Computed values

HF2⁻-induced Si–Si cleavage of Si(SiH3)(OH)2-SiH3 in water (cluster model for Si), with 4 extra explicit water molecules and 1 M etchant, via an associative route by ωB97M-V/SMD//B3LYP-D4 (remark: this method missed its lab check) -> free energy of the third intermediate, with the bond cleaved and a new group attached to the centre, with respect to the isolated reactants at 25 °C 30.8 kJ mol⁻¹, ΔG of the product complex vs. separated reactants (25 °C) -105.2 kJ mol⁻¹
SiH2Cl on the Si-terminated tetragonal MoSi2(112) surface at an initial Cl coverage of 8.1 atoms/nm², 1.24 nm² surface supercell by r2SCAN+rVV10//rev-vdW-DF2 (remark: the same calculation in rev-vdW-DF2 missed its lab check on clean surfaces; the surface itself rearranges; the layer rearranges into a higher form than its reference, and a lower one may exist; the layer has a lower arrangement that the search missed; may include a further rebuilding of the surface) -> E_f [SiH4(g)/HCl(g)/H2(g) reference] -0.50 eV